Computed values

Formula & Case & Functional & Remark & Infrared intensity (per cell, field normal to the surface) [km/mol] \\
\hline
pristine W(110) slab & band of the Mo-O stretch of O bonded to Mo and W (mixed with the W-O stretch of O bonded to Mo and W; one mode per cell) at the reacting site after the step MoO2Cl2 → MoOCl2* + O*, 1.1 nm² cell & rev-vdW-DF2 & not checked against measurements; the product may have lower forms & 5.3 \\
amorphous SiO2 with 4.1 OH per nm² & band of the antisymmetric deformation of CH3 bonded to N (mixed with the antisymmetric deformation of CH3 bonded to C; scissor of CH2 bonded to C and N; 5 modes per cell) at the reacting site before the step O-H* + (O)2Hf(NEtMe)2* → (O)3Hf(NEtMe)* + HNEtMe (earlier: Hf(NEtMe)4 binds at O-H and loses NEtMe as HNEtMe, then the grafted group loses NEtMe as HNEtMe to another O-H), 1.5 nm² cell & rev-vdW-DF2 & not checked against measurements; one small patch, and a learned potential made the glass & 8.7 \\